{"compound": "atomic F coadsorbed with 5.9 preadsorbed N atoms per nm² on Ru(0001)", "system": "1.02 nm² cell", "method": "rev-vdW-DF2", "remark": "this method missed its lab check on clean surfaces", "adsorption energy E_ads (negative = bound) [eV]": -4.02, "change in adsorbate binding energy from the clean surface (positive = weakened, negative = strengthened) [eV]": 0.26}
{"compound": "NH3 adspecies on the Si-terminated (011) surface of IrSi (cell axes b < a < c)", "method": "RPBE//rev-vdW-DF2", "remark": "the same calculation in rev-vdW-DF2 missed its lab check", "adsorption energy E_ads (negative = bound) [eV]": -0.83}
{"compound": "Cl/C54-TiSi2(111) (Si-terminated, 18.4 preadsorbed Si/nm²)", "system": "1.36 nm² cell", "method": "rev-vdW-DF2", "remark": "this method missed its lab check on clean surfaces; the surface itself rearranges; the layer rearranges into a lower form than its reference; an adsorbed state may be short-lived; the layer is metastable", "adsorption energy E_ads (negative = bound) [eV]": -4.07, "change in adsorbate binding energy from the clean surface (positive = weakened, negative = strengthened) [eV]": -0.78}
{"compound": "GaMe3 adsorbed on amorphous InGaZnO4 with 6.9 OH per nm²", "system": "coverage 0.86 per nm², intact", "method": "rev-vdW-DF2//r2SCAN+rVV10", "remark": "not checked against measurements; one small patch, and a learned potential made the glass; the surface is metastable, as it has a lower form; at best metastable, as a reacted form is lower in r2SCAN+rVV10", "adsorption energy (negative if bound) [eV]": -1.05}
{"compound": "NH3 adsorbed on IrAl(110) exposing both Al and Ir atoms", "method": "RPBE//rev-vdW-DF2", "remark": "the same calculation in rev-vdW-DF2 missed its lab check", "adsorption energy E_ads (negative = bound) [eV]": -0.49}
{"compound": "C2H2 adsorbed on Al-terminated Al3Ti(110)", "method": "optB88-vdW//rev-vdW-DF2", "remark": "the same calculation in rev-vdW-DF2 missed its lab check", "adsorption energy E_ads (negative = bound) [eV]": -2.22, "E_form using CH4 gas and H2 gas as references [eV]": 2.21}
{"compound": "SiH3Cl(ads) on surface-fluorinated monoclinic-phase HfO2(-111) with 18.3 F per 100 Å²", "system": "coverage 0.76 per nm², intact", "method": "RPBE-D3//r2SCAN+rVV10", "remark": "not checked against measurements; the surface is metastable, as it has a lower form", "adsorption energy (negative if bound) [eV]": -0.24}
{"compound": "Mo((CH3)3CN)2(N(CH3)2)2 adsorbed on Mo(110) precovered with 2.3 (CH3)3CN per nm²", "system": "1.75 nm² cell", "method": "optB88-vdW//rev-vdW-DF2", "remark": "the same calculation in rev-vdW-DF2 missed its lab check on clean surfaces", "adsorption energy E_ads (negative = bound) [eV]": -1.72, "change in adsorbate binding energy from the clean surface (positive = weakened, negative = strengthened) [eV]": 2.96}
{"compound": "Cu(hfac)2 adsorbed on Cu(111)", "system": "hfac: hexafluoroacetylacetonate", "method": "rev-vdW-DF2", "remark": "this method missed its lab check", "adsorption energy E_ads (negative = bound) [eV]": -1.65, "energy of formation from Cu(s), H2O(g), CH4(g), HF(g) and H2(g) [eV]": 18.89}
{"compound": "NH3 on amorphous Si3N4 bearing NH2 and NH at 4.3 and 4.3 per nm², respectively", "system": "coverage 0.86 per nm², intact", "method": "ωB97M-V//r2SCAN+rVV10", "remark": "not checked against measurements; one small patch, and a learned potential made the glass; the surface is metastable, as it has a lower form", "adsorption energy (negative if bound) [eV]": -0.54}
{"compound": "BCl3 on the unpassivated (10-10) face of wurtzite ZnO", "system": "coverage 0.75 per nm², intact", "method": "RPBE-D3//r2SCAN+rVV10", "remark": "not checked against measurements; at best metastable, as a reacted form is lower in r2SCAN+rVV10", "adsorption energy (negative if bound) [eV]": -2.27}
{"compound": "RuCp2 adsorbed on bare bixbyite Y2O3(111)", "system": "coverage 0.52 per nm², intact", "method": "r2SCAN+rVV10", "remark": "not checked against measurements", "adsorption energy (negative if bound) [eV]": -1.19}
{"compound": "SiMe2Cl2 adsorbed on α-quartz SiO2(0001) with 9.7 geminal silanols per nm²", "system": "coverage 0.70 per nm², intact", "method": "HSE06-D3//r2SCAN+rVV10", "remark": "the same calculation in r2SCAN+rVV10 missed its lab check", "adsorption energy (negative if bound) [eV]": -0.40}
{"compound": "Al(NMe2)3 adsorbed on bare Rh(111)", "system": "coverage 1.01 per nm², intact", "method": "rev-vdW-DF2", "remark": "the same calculation in r2SCAN+rVV10 missed its lab check; counts from the monomer, though the vapour can be largely dimers", "adsorption energy (negative if bound) [eV]": -3.24}
{"compound": "AlH(CH3)Cl adsorbed on Al/Sc-terminated Al3Sc(111)", "method": "RPBE//rev-vdW-DF2", "remark": "the same calculation in rev-vdW-DF2 missed its lab check; some starts fell apart, so it may be short-lived", "adsorption energy E_ads (negative = bound) [eV]": -1.02, "ΔEf [Al(s), CH4(g), HCl(g), H2(g) reference] [eV]": -1.01}
{"compound": "SiCl4 adsorbed on fluorinated α-Al2O3(1-102) with 8.2 terminal F and 8.2 bridging F per nm²", "system": "coverage 0.82 per nm², intact", "method": "r2SCAN+rVV10", "remark": "not checked against measurements; the surface is metastable, as it has a lower form; at best metastable, as a reacted form is lower in r2SCAN+rVV10", "adsorption energy (negative if bound) [eV]": -1.33}
{"compound": "benzaldehyde adsorbed on diamond(100)-(2×1), with one H on each dimer atom", "system": "coverage 0.99 per nm², intact", "method": "ωB97M-V//r2SCAN+rVV10", "remark": "not checked against measurements", "adsorption energy (negative if bound) [eV]": -0.64}
{"compound": "Ni(acac)2 adsorbed on Al/Ni-terminated NiAl(110) precovered with 1.8 acac per nm²", "system": "1.64 nm² cell, acac: acetylacetonate", "method": "rev-vdW-DF2", "remark": "this method missed its lab check on clean surfaces", "adsorption energy E_ads (negative = bound) [eV]": -1.62, "change in adsorbate binding energy from the clean surface (positive = weakened, negative = strengthened) [eV]": 0.15}
{"compound": "Al(CH3CH(CH2)CH3)Cl2 adsorbed on Al-terminated Al3Ta(110)", "method": "optB88-vdW//rev-vdW-DF2", "remark": "the same calculation in rev-vdW-DF2 missed its lab check", "adsorption energy E_ads (negative = bound) [eV]": -2.19, "ΔEf [Al(s), CH4(g), HCl(g), H2(g) reference] [eV]": -2.05}
{"compound": "Hf(NMe2)4 adsorbed on bare hexagonal La2O3(0001)", "system": "coverage 0.83 per nm², intact", "method": "RPBE-D3//r2SCAN+rVV10", "remark": "not checked against measurements", "adsorption energy (negative if bound) [eV]": -2.04}
{"compound": "BCl3 adsorption complex on clean Ni(111)", "system": "coverage 1.20 per nm², intact", "method": "rev-vdW-DF2", "remark": "the same calculation in r2SCAN+rVV10 missed its lab check; at best metastable, as a reacted form is lower in r2SCAN+rVV10", "adsorption energy (negative if bound) [eV]": -1.15}
{"compound": "SiMe3Cl adsorbed on bare β-Ga2O3(010)", "system": "coverage 0.73 per nm², intact", "method": "rev-vdW-DF2//r2SCAN+rVV10", "remark": "not checked against measurements; the surface is metastable, as it has a lower form; at best metastable, as a reacted form is lower in r2SCAN+rVV10", "adsorption energy (negative if bound) [eV]": -0.93}
{"compound": "Cl atom adsorbed on the clean W(110) surface", "system": "coverage 0.88 per nm²", "method": "RPBE", "remark": "the same calculation in r2SCAN+rVV10 missed its lab check", "adsorption energy (negative if bound) [eV]": -3.72, "adsorption energy relative to ½ Cl2 [eV]": -2.43}
{"compound": "IrO3 adsorbate on Ir(211)", "method": "rev-vdW-DF2", "remark": "this method missed its lab check", "adsorption energy E_ads (negative = bound) [eV]": -4.52, "energy of formation from Ir(s), H2O(g) and H2(g) [eV]": 2.09}